Computed values

1. tetragonal TiVFe6 [#123], (201)-oriented surface: r2SCAN specific surface energy 2.61 J/m2
2. tetragonal NdIr2P2 [#129]: r2SCAN formation energy from the elements -1.12 eV/atom
3. Hf3PtN [Pnma]: r2SCAN density 14.79 g/cm^3, energy above the lowest-energy combination of other phases 45 meV atom⁻¹, cohesive energy 7.23 eV/atom, density of states at the Fermi energy 0.35 per eV per atom
4. double perovskite Ca2FeWO6 [#14]: PBEsol+DMFT at 600 K with no U on the anions optical absorption edge of the insulator at α = 5 μm⁻¹ from dynamical mean-field theory 1.9 eV, α_DMFT(λ = 633 nm) 5.5 per μm, reflectivity at 633 nm (DMFT) 20 %, paramagnetic-phase gap from DMFT optics 1.3 eV, solar-weighted absorptance of a 200 nm layer from dynamical mean-field theory 44.1 %
5. Mg3ZnSe4 [P-43m]: r2SCAN largest principal value of the r2SCAN BTE lattice thermal conductivity tensor at 300 K 16.23 W m-1 K-1
6. Ti3GeO8 [C222]: r2SCAN electronic dielectric permittivity εel (r2SCAN meta-GGA) 5.42
7. trigonal CaZnGe2 [#164], spin-orbit: if heavy: r2SCAN α²F-weighted log-average phonon energy from r2SCAN, including any correction for SOC 11.3 meV, intrinsic London penetration depth from r²SCAN, with any correction for spin-orbit coupling 60 nm, clean-limit coherence length (r2SCAN, with any SOC correction) 3487 nm, electron–phonon coupling constant times mean square phonon energy (r2SCAN, including any spin–orbit correction) 94 meV²
8. NaTbSe2 [R-3m]: full matrix elements in PBEsol, on HSE06's bands μe from full e–ph matrix elements 42 cm²/Vs